We ran revPBE0 on Li2UO4 (No. 65) (remark: doubtful: it relaxed to a cell whose proportions differ from the given one's by over 8%) and found that its calculated band gap is 4.85 eV. When TiSi3O8 (P2/m) (+1.5% biaxial strain in the (001) plane, other dimensions held) is calculated with revTPSS, the calculated band gap is 1.20 eV. We ran PBEsol+DMFT on MoCl4 (No. 12) and found that its calculated band gap is 0.00 eV. When InB3N3P (No. 38) is calculated with HSEsol, the calculated band gap is 0.00 eV. We ran r²SCAN on Pd2Rh2Cu (No. 63) and found that its calculated band gap is 0.00 eV. When Mg2ScNi9 (No. 166) (biaxial ε_∥ = +1%, (0001) plane) is calculated with r²SCAN, the calculated band gap is 0.00 eV. When KPrO2 (No. 166) is calculated with GGA-PBEsol, the calculated band gap is 0.00 eV. When La2Pd2AlInGa4 (Pmm2) is calculated with HISS+SOC, the calculated band gap is 0.00 eV. We ran LDA on TaV2MoO6 (No. 146) (+1.6% equibiaxial strain in (0001), other strain components zero) and found that its calculated band gap is 0.00 eV. We ran GGA-PBEsol on Ga7N2P2As3 (No. 160) (shear strain of +2.4% between the [0001] and [1-100] directions) and found that its calculated band gap is 0.00 eV. When Ag4Al3 (No. 107) (biaxial ε_∥ = -1.2%, (001) plane) is calculated with r²SCAN, the calculated band gap is 0.00 eV. When InSbSe3 (P3m1) is calculated with TASK, the calculated band gap is 1.05 eV. Measurements on InSbSe3 (α, orthorhombic) find a band gap of 1.1 eV.